Calculated properties

crystal & system & theory & remark & distance from the attacked Si to the leaving O [Å] & distance from the attacked Si to the molecule's attacking H [Å] & distance from the molecule's attacking H to the transferred H [Å] & distance from the leaving O to the transferred H [Å] \\
\hline
low-density amorphous SiO2 network & reaction Si-O + H2 → Si-H + H-O of one molecule with one Si-O bond, one site picked for a low TS, d(Si–O) = 1.63 Å, CN(attacked Si) = 4 O, CN(leaving O) = 2 Si, θ(Si–O–Si) = 125°, pre-reactive complex & r2SCAN+rVV10 & the glass is a bond-switching model & 1.63 & 3.60 & 0.75 & 3.74 \\